β-YF3-type GdF3: calculated and measured properties

Curie temperature
- calculated, r2SCAN meta-GGA: 0.98 K
- lab: 1.25 K (β-YF3 type)